According to a dielectric-dependent hybrid + SOC, the silver niobate/NaSb0.5Ta0.5O3 heterojunction, coherently strained to (001)-oriented Ba0.5Pb0.5TiO3 (remark: this method failed a lab check: barrier for electrons) has a CBM of the second layer relative to the first layer of 1.36 eV.
At the r2SCAN+rVV10 level, a titanium disilicide (010) [Cmcm]/tetragonal tin(IV) fluoride (001) stack shows a minimum interfacial distance of 1.77 angstrom and an interfacial dipole shift of -3.43 eV.
According to r²SCAN, Ni3CuBe2Zn intermetallic [#107] (partner: GaN(10-10)) has a W_ad on GaN(10−10) (r2SCAN) of 1.63 J m-2 and a wetting ratio on GaN(10−10) (r2SCAN) of 0.54.
At the r2SCAN with HSE06 band edges level, a scandium contact to CdZnTe2(001) (remark: this method failed a lab check: a barrier's change between two contacts on one III–V crystal; this method failed a lab check: a barrier's change between two nitrides or other such compounds on Si or Ge) shows an electron Schottky barrier of 0.211 eV and a hole Schottky barrier of 1.27 eV.
According to r2SCAN+rVV10, a trigonal magnesium iodide (0001)/orthorhombic Li2PdO2(001) stack has a separation work of 0.277 J m-2, a minimum interfacial distance of 3.00 angstrom and an interfacial dipole shift of -0.00704 eV.
According to r2SCAN+rVV10 with HSE06 band edges, the body-centered tetragonal indium(101)/hexagonal potassium antimonide (0001) interface (remark: this method failed a lab check: a barrier's change between two metals on one substrate) has an electron Schottky barrier of -0.112 eV and a hole Schottky barrier of 0.980 eV.
According to r2SCAN+rVV10, P-4m2 AlGaAs2(112) [zincblende (110)] on P-3m1 SnSe2(0001) has a separation work of 0.240 J m-2, a minimum interfacial distance of 2.39 angstrom and an interfacial dipole shift of -0.578 eV.
According to r2SCAN+rVV10 with HSE06 band edges, trigonal calcium iodide (0001) with a cubic lithium telluride (111) overlayer has a VBM of the film relative to the substrate of 2.78 eV and a CBM of the film relative to the substrate of 1.42 eV.
At the r2SCAN+rVV10 with HSE06 band edges level, the single-layer antimony telluride/yttrium(0001) interface (remark: the sheet didn't stay whole; this method failed a lab check: a barrier's change between two contacts, against spectra) shows an electron Schottky barrier of 0.0997 eV and a hole Schottky barrier of 0.634 eV.
At the r2SCAN+rVV10 with HSE06 band edges level, monoclinic scandium tantalate (010) with a cubic scandium nitride (100) overlayer shows a VBM of the film relative to the substrate of 3.65 eV and a CBM of the film relative to the substrate of -1.22 eV.
According to r2SCAN+rVV10 with HSE06 band edges, rhombohedral MgPdF6(0001) with a cubic argon(111) overlayer has a VBM of the film relative to the substrate of 0.911 eV and a CBM of the film relative to the substrate of 7.09 eV.
At the r²SCAN level, HfTi3Fe4Sb4 (hafnium titanium iron antimonide) [#215] (partner: sapphire(0001)) shows a work of adhesion on sapphire(0001) (r2SCAN) of 2.28 J m-2.
According to r2SCAN+rVV10, monolayer PtTe2 on W(110) (remark: the sheet didn't stay whole) has an unrelaxed W_sep of 2.00 J m-2, a height of the monolayer above the substrate surface of 2.49 angstrom, a WF of the contact of 4.89 eV and a vacuum level change (sheet-covered minus bare surface) of -0.204 eV.
At the r2SCAN+rVV10 with HSE06 band edges level, cubic copper tantalum sulfide (100) with a cubic barium oxide (100) overlayer shows a VBM of the film relative to the substrate of 0.580 eV and a CBM of the film relative to the substrate of 0.960 eV.
According to r2SCAN+rVV10 with HSE06 band edges, cubic cesium lead fluoride (100) with a tetragonal mercuric iodide (001) overlayer has a VBM of the film relative to the substrate of -2.15 eV and a CBM of the film relative to the substrate of -3.14 eV.
According to r2SCAN+rVV10 with HSE06 band edges, the hexagonal thulium(0001)/hexagonal gallium nitride (10-10) interface (remark: this method failed a lab check: a barrier's change between two metals on one substrate; 4f levels left out) has an electron Schottky barrier of 0.364 eV and a hole Schottky barrier of 2.84 eV.
At the r2SCAN+rVV10 with HSE06 band edges level, rhombohedral magnesium titanate (0001) with a rhombohedral ferric oxide (0001) overlayer shows a VBM of the film relative to the substrate of 1.43 eV and a CBM of the film relative to the substrate of -0.394 eV.
According to r2SCAN+rVV10 with HSE06 band edges, tetragonal AlGaAs2(100) [zincblende (110)] with a cubic strontium titanate (100) overlayer, coincidence cell 4 has a VBM of the film relative to the substrate of -2.55 eV and a CBM of the film relative to the substrate of -0.969 eV.
According to r2SCAN+rVV10 with HSE06 band edges, P-3m1 La2O3(0001) on R-3m YOF(0001), fit 3 has a VBM of the film relative to the substrate of 1.12 eV and a CBM of the film relative to the substrate of -0.265 eV.
At the r2SCAN+rVV10 level, a rock-salt potassium fluoride (100)/tetragonal AlInP2(001) [zincblende (100)] stack shows a separation work of 0.466 J m-2, a minimum interfacial distance of 2.26 angstrom and an interfacial dipole shift of -2.33 eV.
At the r²SCAN level, Ti2PtBe2 intermetallic [#127] shows a net spin moment of 0.0 μB/atom.
At the r2SCAN+rVV10 with HSE06 band edges level, orthorhombic distrontium silicide (100) with a rock-salt potassium iodide (100) overlayer shows a VBM of the film relative to the substrate of -3.23 eV and a CBM of the film relative to the substrate of 0.685 eV.
At the r2SCAN+rVV10 with HSE06 band edges level, tetragonal copper aluminum disulfide (110) with a pyrochlore calcium pyrotantalate (110) overlayer shows a VBM of the film relative to the substrate of -1.66 eV and a CBM of the film relative to the substrate of -1.08 eV.
According to r2SCAN+rVV10 with HSE06 band edges, zircon-type terbium vanadate (100) with a zircon-type yttrium orthovanadate (100) overlayer (remark: 4f levels left out) has a VBM of the film relative to the substrate of -0.0130 eV and a CBM of the film relative to the substrate of -0.0142 eV.
According to r2SCAN+rVV10 with HSE06 band edges, rhombohedral SrZrN2(10-14) with a half-Heusler lithium zinc nitride (100) overlayer has a VBM of the film relative to the substrate of 0.890 eV and a CBM of the film relative to the substrate of 1.64 eV.
At the r2SCAN+rVV10 level, η-manganese(II) nitride shows a crystal density of 6.12 g/cc, an E_compound − E_competing phases of -56 meV atom⁻¹, a cohesive energy E_c of 4.64 eV/atom and a density of states at the Fermi level of 0.29 per eV per atom.
According to r2SCAN+rVV10 with HSE06 band edges, I4/mcm Ni2B(110) on Fm-3m MgO(100) (remark: this method failed a lab check: a barrier's change between two metals on one substrate) has an electron Schottky barrier of 3.19 eV and a hole Schottky barrier of 3.51 eV.
At the r2SCAN+rVV10 with HSE06 band edges level, the tetragonal Ti5Te4(110)/hexagonal aluminum nitride (11-20) interface (remark: this method failed a lab check: a barrier's change between two metals on one substrate) shows an electron Schottky barrier of 2.50 eV and a hole Schottky barrier of 3.15 eV.
According to r2SCAN+rVV10 with HSE06 band edges, Fm-3m LiCl(100) on P-4m2 Si3Ge(110) [diamond structure (100)] has a VBM of the film relative to the substrate of -3.65 eV and a CBM of the film relative to the substrate of 3.42 eV.
According to r2SCAN+rVV10, Fm-3m RbF(100) on I41/amd TaBO4(110) has a separation work of 0.566 J m-2, a minimum interfacial distance of 1.97 angstrom and an interfacial dipole shift of -3.08 eV.
According to r2SCAN+rVV10, an orthorhombic barium chloride (100)/orthorhombic SrCaGe(100) stack has a separation work of 0.510 J m-2, a minimum interfacial distance of 2.95 angstrom and an interfacial dipole shift of 0.554 eV.
At the r2SCAN+rVV10 level, the calcite-structured magnesium carbonate (10−14)–silver(111) interface shows an interfacial spacing d of 2.65 angstrom.